Computed values

With r²SCAN+rVV10, we obtain for the (100) surface of GaSnF7 (P21) a semilocal ionisation energy of 11.81 eV and a semilocal electron affinity of 7.73 eV.